Calculated properties

Compound; Symmetry; System; Method; Remark; in-plane (⊥ c) lattice thermal conductivity at 300 K [W m-1 K-1]; c-axis lattice thermal conductivity κL at 300 K [W m-1 K-1]
4H-SiC; P63mc; F on C's site, 4H polytype, hexagonal (h) C site, neutral, 1 unpaired electron, F relaxed off the site, 1e20 defects/cm³; PBEsol (partly with r²SCAN force constants) + T-matrix and Boltzmann transport; "the same calculation in r2SCAN missed its lab check; leaves out scattering by the defect's spin or reorientation; may not be converged in the phonon mesh; from a small supercell, whose images affect the defect strongly; rough, as an atom is too loosely held to be harmonic"; 133; 122